Formula  Symmetry  Method  Total (electronic + ionic) dielectric constant
Al₂SeS₂  I4₁md  r2SCAN and r2SCAN+rVV10  7